tetragonal CsIBr [I4/mmm]
functional: r²SCAN
formation energy from the elements: -1.38 eV/atom

EuRh2Sn [Cmcm]
functional: PBE
formation energy from the elements: -0.49 eV/atom

tetragonal ordered AlAs0.5P0.5 [P-4m2]
functional: r²SCAN
formation energy from the elements: -0.68 eV/atom

hexagonal Zr5Sn3H [P6_3/mcm]
functional: r²SCAN
formation energy from the elements: -0.60 eV/atom

monoclinic Mg3V2O5 [C2/m]
functional: r²SCAN
formation energy from the elements: -2.67 eV/atom

monoclinic Na2PdBr5 [C2/c]
functional: r²SCAN+rVV10
formation energy from the elements: -1.02 eV/atom

CsRhSn4 [I4/mcm]
functional: r²SCAN
formation energy from the elements: -0.31 eV/atom

tetragonal RhHgPb [P4/mbm], spin-paired calculation
functional: r²SCAN+rVV10
formation energy from the elements: -0.09 eV/atom

TaRe3 [Fm-3m]
functional: r²SCAN
formation energy from the elements: -0.05 eV/atom

monoclinic CuMn2Sn2O6(OH)4 [P2_1/c]
functional: PBE0
formation energy from the elements: -1.40 eV/atom

trigonal Mg4Ti4B6O5 [P-3m1]
functional: PBE
formation energy from the elements: -1.86 eV/atom

orthorhombic NaB2F7 [Pnn2]
functional: PBE
formation energy from the elements: -2.89 eV/atom